Task: estimate the DFT-PBEsol result for a W–vacancy defect pair (W_i–Vac_Ni) in trigonal Al3Ni2 (No. 164) (in a hole beside the vacant site) (remark: not checked against measurements).
Answer: formation energy relative to that of W on Ni's site -0.57 eV, relative formation energy of W (most stable site = 0) under extreme Ni-rich conditions, at which a native defect forms at no energy cost 1.25 eV, relative formation energy of W (most stable site = 0) under extreme Al-rich conditions, at which a native defect forms at no energy cost 0.33 eV and formation energy relative to the most stable W site, at the midpoint of the chemical potential range 0.79 eV